We ran r2SCAN+U on V2Zn3O8 (#2) and found that its rigidity modulus is 31 GPa and its elastic modulus is 82 GPa. When Al2Si2O7 (#12) is calculated with HSE06, of the electrons alone, at long wavelengths, the double refraction is 0.046 and the refr. index is 1.689. Experiment gives Al2Si2O7 (high-pressure phase) a refractive index of 1.757 (at 589 nm, mean index, synthesised above about 100 kbar, possible OH content). When ZnSc3C (#221) is calculated with r²SCAN, the heat of formation is -0.52 eV atom⁻¹. When ZnBeSi2N4 (Pc) is calculated with HSE, the atomic volume is 9.3 Å³/atom. We ran r2SCANh on AlSb3O6 (#36) and found that its magnetic moment per atom is 0.00 Bohr magnetons per atom. When rosiaite-type SrSb2O6 is calculated with r2SCANh, the heat of formation is -2.08 eV atom⁻¹. When V3Ga2N (P4132) is calculated with r²SCAN, the K0 is 215 GPa. When Tl2GeO3 (Cmc21) is calculated with HSE, the calculated minimum vertical gap between the valence and conduction bands is 3.57 eV. When AuK3O (#221) is calculated with r²SCAN, the K0 is 22 GPa. When CuRh2Zr (#225) (spin-orbit: if heavy) is calculated with r²SCAN, the line resistivity at 8 nm linewidth and 300 K (square cross-section, r2SCAN with any spin-orbit coupling correction) is 50.3 μΩ-cm. When VMg4O5 (#12) (temperature: 300) is calculated with r2SCAN+U (remark: without scattering by spins), the κl,avg (300 K, isotopically pure, BTE, r²SCAN+U) is 30.31 W/(m K), the κph,a (300 K, r2SCAN+U BTE) is 27.57 W/(m K) and the c-axis lattice thermal conductivity at 300 K from the Boltzmann transport equation with r2SCAN+U is 25.73 W/(m K). When Zn3CdO4 (#156) (temperature: 300) is calculated with Boltzmann equation in PET-MAD, on a structure that the potential relaxed and DFT didn't, the directionally averaged lattice contribution to the thermal conductivity at 300 K (MLFF + BTE) is 15.22 W/(m K), the largest principal value of the lattice thermal conductivity tensor at 300 K (machine learning interatomic potential, phonon BTE) is 18.16 W/(m K), the lattice thermal conductivity along the least conductive direction at 300 K (BTE, machine-learned potential) is 9.34 W/(m K), the MLIP-based Boltzmann-transport lattice thermal conductivity anisotropy (highest/lowest direction) at 300 K is 1.95, the isotopically pure mean κL at 300 K (MLIP, BTE) is 16.30 W/(m K) and the average phonon broadening relative to mode frequency at 300 K from the BTE with a machine-learning force field is 1.10 %. We ran r²SCAN on In2Hg4O7 (#194) and found that its atomic volume is 15.9 Å³/atom. We ran r²SCAN on Zr3O3N2 (#63) and found that its atomic volume is 14.3 Å³/atom. We ran r2SCAN+rVV10 on the (211) surface of Nowotny–Juza ZnLiAs and found that its surface energy per unit area is 0.91 J m⁻². We ran strained cells' levels (r2SCAN, without spin-orbit coupling) on Ga4GeSb2Se (#121) and found that its electron deformation potential is 4.9 eV. When Al2Ni (#225) is calculated with r²SCAN, the magnetic moment per atom is 0.00 Bohr magnetons per atom. When the (100) surface of Cu3Se2S (#63) is calculated with r²SCAN, the surface energy per unit area is 0.41 J m⁻². We ran r²SCAN on the (10-1) surface of Sc5O7 (C2/m) and found that its electron work function is 2.24 eV. When ordoñezite (ZnSb2O6) (temperature: 300, mass of: Zn, mass: 24.3) is calculated with Boltzmann equation in r2SCAN, with Zn's mass set to 24.3, the share of κ_lat due to interband phonon tunnelling at 300 K (r2SCAN, Boltzmann equation, mass substitution on one element) is 1.64 %, the four-phonon contribution to the total scattering rate of heat-carrying phonons at 300 K with one element's mass modified (BTE, r2SCAN) is 3.8 %, the phonon mean free path at 50% cumulative lattice thermal conductivity at 300 K (BTE, r2SCAN, one element's mass changed) is 78.2 nm, the r2SCAN phonon thermal conductivity in the a direction at 300 K from Boltzmann transport theory with one element's mass artificially altered is 18.57 W/(m K), the κL along b at 300 K (r2SCAN, phonon BTE, modified mass for one element) is 18.57 W/(m K) and the lattice thermal conductivity along the c axis at 300 K (BTE, r2SCAN, one element's mass modified) is 22.35 W/(m K). We ran r²SCAN on the (001) surface of RhW (#51) and found that its electron work function is 4.89 eV. When Al2Os2ThB (#123) (spin-orbit: if heavy) is calculated with Eliashberg theory (on r2SCAN's linear response, with PBEsol's spin-orbit correction), the ξ0 (clean limit, r2SCAN + any SOC correction) is 262 nm, the relative width of the superconducting gap distribution on the Fermi surface in r2SCAN, with any spin-orbit coupling correction is 66 % and the λ⟨ω²⟩ (r2SCAN, with any SOC correction) is 258 meV². We ran GGA-PBEsol on BiSnLa (#63) and found that its magnetic moment per atom is 0.00 Bohr magnetons per atom. We ran r2SCAN+U on VNiO4 (#12) and found that its density is 4.32 g/cm3, its decomposition energy ΔEd (compound minus competing phases) is 125 meV/atom and its D(EF) is 0.17 per eV per atom. When CrP2Se6 (#146) is calculated with r²SCAN, the maximum atomic magnetic moment μ_max is 2.73 Bohr magnetons, the μ_0M_s is 0.10 T, the magnitude of the spin polarization at the Fermi level is 100 % and the energy of the lowest non-ferromagnetic order relative to the ferromagnetic state is 8 meV per magnetic atom. When the (110) surface of TlFe2Sc6 (#71) is calculated with r²SCAN, the surface energy per unit area is 1.26 J m⁻². We ran r2SCAN+U on VIrO5 (#62) and found that its atomic volume is 15.3 Å³/atom. When the (111) surface of Co4ThPr (#47) is calculated with r²SCAN, the electron work function is 3.50 eV. When pyrophanite (MnTiO3) (R-3) is calculated with HSE06, on the structure from r2SCAN+U, the high-frequency dielectric constant is 5.06. When the (100) surface of G-phase Co16Zr6Ge7 is calculated with r²SCAN, the surface energy per unit area is 2.02 J m⁻². When GeS2 (#227) is calculated with r²SCAN, the lattice thermal conductivity along the a axis at 300 K from the Boltzmann transport equation with r2SCAN is 5.08 W/(m K), the b-axis lattice thermal conductivity at 300 K from the Boltzmann transport equation with r2SCAN is 5.08 W/(m K), the κL,c(300 K) from DFT (r2SCAN) + phonon BTE is 5.08 W/(m K), the phonon mean-free-path at a normalised accumulated thermal conductivity of 0.5 at 300 K (Peierls–Boltzmann equation, r²SCAN) is 59.0 nm, the isotopically pure average lattice thermal conductivity at 300 K (r2SCAN, BTE) is 5.14 W/(m K) and the Γ_4ph/Γ_total of heat-carrying phonons at 300 K (r2SCAN, BTE) is 3.2 %. We ran r²SCAN on ZnCd3S4 (#215) and found that its electronic dielectric permittivity εel (r2SCAN meta-GGA) is 5.50.